r²SCAN run on Ta5N6 (P63/mcm), Fe interstitial (Fe_i) finished: Bader charge on Fe = 1.04 e, Fe site moment, m(Fe) = 2.93 μB, trace of the relaxation volume tensor = 5.9 Å^3, shortest iron-nitrogen distance = 2.04 angstrom